Simulation summary

| Compound | Symmetry | System | Method | Computed bandgap [eV] |
|---|---|---|---|---|
| SrPb2Te2Se | Immm | - | mTASK | 2.04 |
| SrAlInGe2O8 | P3 | - | HLE17 | 3.54 |
| Rb4Mg4BiAs3 | I4mm | - | HSE06 hybrid DFT | 1.42 |
| FeNi5 | P4/mmm | (110) surface, 3.5 Å film | DFT-LDA | 0.00 |
| ZrH2S2 | C2/m | - | DSH | 2.48 |
| In5Te2Se2S(11-20) surface | R3m | film thickness 4.2 Å | DFT (PBEsol) | 0.00 |
| Fe3Pt2Ni(100) surface | C2/m | film thickness 6.4 Å | HSE06 hybrid DFT | 0.00 |
| Mg3RuPd2InGe2 | Amm2 | - | HISS | 0.00 |
| SrTeO4(010) surface | P2/c | film thickness 12.1 Å | TPSS | 2.37 |
| Pd4Ni2Pt3 | Fmm2 | - | HISS | 0.00 |
| Ba2Ti3Se8(110) surface | C2/m | film thickness 19.8 Å | sX-LDA | 1.38 |
| ScPt2In | - | slab model of the (110) surface, thickness ~7 Å, Sn replacing the outermost In atoms | DFT-LDA | 0.00 |